DFT results

Mo in place of Ni at the Σ = 5 (310) symmetric tilt grain boundary (tilt axis [001]) in fluorite NiSi2, substitutional at the most open Ni site, one solute per 0.92 nm² | r2SCAN meta-GGA (remark: not checked against measurements) | ΔE_seg from a substitutional site in bulk NiSi2 (negative = attractive): -0.37 eV
sulfur substituted for silicon at the coincidence interface between silicon-terminated NiSi2(111) and tantalum-terminated WC-structured TaN(0001), solute in place of Si, 2.6 Å away from the interface plane, areal density one solute per 0.88 nm², 7:12 cell matching, rotation angle 10.9°, TaN in-plane strains of -1% and -1% | r2SCAN meta-GGA (remark: not checked against measurements; an idealized interface, with no sites tried inside the TaN) | ΔE_seg from a substitutional site in bulk NiSi2 (negative = attractive): -0.34 eV
Cu_Si at the coincidence-site-lattice interface between Si-terminated NiSi2(111) and N-terminated TiN(111), 0.88 nm² of interface per solute atom, surface cell ratio 7:12, relative rotation 10.9°, residual TiN strain -2.8% / -2.8% | DFT (PBEsol) (remark: not checked against measurements; an idealized interface, with no sites tried inside the TiN) | segregation energy at the most stable site, relative to a substitutional site in bulk NiSi2 (negative = favorable segregation): 0.57 eV
P substituting for Ni at the coincidence interface of Si-terminated NiSi2(111) with O-terminated α-quartz SiO2(0001), 0.88 nm² of interface per solute atom, surface cell ratio 7:4, relative rotation 19.1°, residual SiO2 strain 2.4% / 2.4% | r2SCAN meta-GGA (remark: not checked against measurements; an idealized interface, with no sites tried inside the SiO2; the partner has distorted; may depend strongly on the coverage; the solute relaxes over 1 Å off that site) | segregation energy at the most stable site, relative to a substitutional site in bulk NiSi2 (negative = favorable segregation): -2.57 eV